Calculated properties

When the band of the O-H stretch of OH bonded to Ga (one mode per cell) at the reacting site before the step O-ZrCl3* + H2O → O-ZrCl2(OH)* + HCl (earlier: ZrCl4 binds at O-H and loses Cl as HCl) on amorphous InGaZnO4 slab bearing 6.9 OH per square nanometer of surface (supercell cross-section 1.2 nm²) is calculated with r2SCAN+rVV10 (remark: not checked against measurements; one small patch, and a learned potential made the glass; other bonds also changed, which the equation doesn't show), the infrared intensity I_⊥ (per cell, field perpendicular to the surface plane) is 12 km/mol.
When the band of the Si-C stretch of CH3 bonded to Si (mixed with the wag of SiH2 bonded to C and Ge; one mode per cell) at the reacting site after the step SiH3CH3(g) → SiH2CH3* + H* (at two bonded surface atoms (bare Ge and bare Ge)) on otherwise H-covered Si(110) (1.3 nm² cell) is calculated with r2SCAN+rVV10 (remark: not checked against measurements; the product may have lower forms), the infrared intensity I_⊥ (per cell, field perpendicular to the surface plane) is 26 km/mol.
When the band of the bend of OH bonded to Si (mixed with the Si-O stretch of OH bonded to Si; motion of the slab's own bonds; one mode per cell) at the reacting site after the step Hf-O-H* + SiMe3(NMe2) → Hf-O-SiMe3* + HNMe2 (earlier: HfCl4 binds at O-H and loses Cl as HCl, then H2O replaces the grafted group's Cl with OH, releasing HCl (three times)) on hydroxylated α-cristobalite SiO2(101) (single silanols, 4.9 OH/nm²) (supercell cross-section 1.6 nm²) is calculated with r2SCAN+rVV10 (remark: not checked against measurements; the product may have lower forms), the infrared intensity I_⊥ (per cell, field perpendicular to the surface plane) is 0.0 km/mol.
We ran GGA-PBEsol on the band of the antisymmetric N-C stretch of CH3 bonded to N (mixed with the rock of CH3 bonded to N; one mode per cell) at the reacting site after the step SiMe3(NMe2) → SiMe3* + NMe2* on W(110) covered by half a monolayer of O in 3-fold hollow sites with (2×1) periodicity (supercell cross-section 1.1 nm²) (remark: not checked against measurements; the product may have lower forms) and found that its infrared intensity I_⊥ (per cell, field perpendicular to the surface plane) is 0.3 km/mol.
We ran r2SCAN+rVV10 on the band of the bend of GeH bonded to two Ge (the lower in wavenumber of 2 such; one mode per cell) at the reacting site after the step GeH3* → GeH* + H2(g) (at the two atoms of one dimer (Ge-GeH3 and Ge-H)) on otherwise H-passivated Ge(001)-(2×1) surface (supercell cross-section 2.6 nm²) (remark: not checked against measurements; the product may have lower forms) and found that its infrared intensity I_⊥ (per cell, field perpendicular to the surface plane) is 0.2 km/mol.
We ran GGA-PBEsol on the band of the Al-O stretch of O bonded to Al, C and two Mo (mixed with the skeletal bend at O bonded to Al, C and two Mo; skeletal bend at Mo bonded to Al, 10 Mo and O; the higher in wavenumber of 2 such; one mode per cell) at the reacting site after the step AlMe2(OiPr) → AlMe(OiPr)* + Me* on bare (110)-oriented Mo (supercell cross-section 1.1 nm²) (remark: not checked against measurements; the product may have lower forms) and found that its infrared intensity I_⊥ (per cell, field perpendicular to the surface plane) is 0.3 km/mol.
When the band of the antisymmetric Hf-O stretch of O bonded to three Hf and Ru (mixed with the Hf-O stretch of O bonded to two Hf and Ru; the lower in wavenumber of 2 such; 2 modes per cell) at the reacting site after the step O-H* + RuCp2 → O-Ru(C5H5)* + CpH on hydroxylated m-HfO2(-111) surface (OH coverage: 2.3 nm⁻² terminal, 2.3 nm⁻² bridging) (supercell cross-section 1.3 nm²) is calculated with r2SCAN+rVV10 (remark: not checked against measurements; the product may have lower forms), the infrared intensity I_⊥ (per cell, field perpendicular to the surface plane) is 15 km/mol.
We ran r2SCAN+rVV10 on the band of the bend of CH bonded to two C and Ir (mixed with the C-C stretch of CH bonded to two C and Ir; the 5th highest in wavenumber of 6 such; 4 modes per cell) at the reacting site after the step RuCp2 → Ru(C5H5)* + C5H5* on Ir(111) + 1/4 ML O (fcc hollows, 2×2) (supercell cross-section 1.0 nm²) (remark: not checked against measurements; the product may have lower forms) and found that its infrared intensity I_⊥ (per cell, field perpendicular to the surface plane) is 0.1 km/mol.
When the band of the umbrella of CH3 bonded to Si (3 modes per cell) at the reacting site after the step SiMe3(NMe2) → SiMe3* + NMe2* on bare La2O3(0001) in its hexagonal phase (supercell cross-section 1.2 nm²) is calculated with GGA-PBEsol (remark: not checked against measurements; the product may have lower forms), the infrared intensity I_⊥ (per cell, field perpendicular to the surface plane) is 14 km/mol.
When the band of the bend of NH bonded to three Al (the 3rd highest in wavenumber of 3 such; 2 modes per cell) at the reacting site after the step O-H* + MoO2Cl2 → O-MoO2Cl* + HCl on AlN(10-10) with 1 ML OH atop surface Al and 1 ML H atop surface N (one per site) (supercell cross-section 0.9 nm²) is calculated with GGA-PBEsol (remark: not checked against measurements; the product may have lower forms), the infrared intensity I_⊥ (per cell, field perpendicular to the surface plane) is 12 km/mol.
We ran rev-vdW-DF2 on the band of the symmetric Co-Mo stretch of Mo bonded to Cl, four Co and two O (mixed with the motion of the slab's own bonds; one mode per cell) at the reacting site after the step MoO2Cl2 → MoO2Cl* + Cl* on bare (0001)-oriented Co (supercell cross-section 0.8 nm²) (remark: not checked against measurements; the product may have lower forms; less sure, as it couples to atoms that were held) and found that its infrared intensity I_⊥ (per cell, field perpendicular to the surface plane) is 0.1 km/mol.
When the band of the symmetric C-H stretch of CH3 bonded to O (one mode per cell) at the reacting site after the step MeOH → OMe* + H* (MeOH dissociates at a bond to H) on Ru(0001), with a quarter layer of O in hcp hollows (2×2) (1.0 nm² cell) is calculated with GGA-PBEsol (remark: not checked against measurements; the product may have lower forms), the infrared intensity I_⊥ (per cell, field perpendicular to the surface plane) is 14 km/mol.
When the band of the O-H stretch of OH bonded to two Al (the higher in wavenumber of 2 such; 2 modes per cell) at the reacting site before the step O-H* + RuCp2 → O-Ru(C5H5)* + CpH on surface-hydroxylated α-Al2O3(0001) with bridge-bonded OH at an areal density of 15.3 nm⁻² (supercell cross-section 1.4 nm²) is calculated with r2SCAN+rVV10 (remark: not checked against measurements), the infrared intensity I_⊥ (per cell, field perpendicular to the surface plane) is 25 km/mol.
We ran GGA-PBEsol on the band of the antisymmetric N-H stretch of weakly hydrogen-bonded NH2 bonded to Si (one mode per cell) at the reacting site after the step N-H* + Hf(NMe2)4 → N-Hf(NMe2)3* + HNMe2 on (0001) surface of β-Si3N4 bearing 6.0 NH2 and 6.0 NH per square nanometer (supercell cross-section 1.5 nm²) (remark: not checked against measurements; the product may have lower forms; rough, from few k-points) and found that its integrated IR absorption intensity per cell, summed over both in-plane polarisations is 29 km/mol.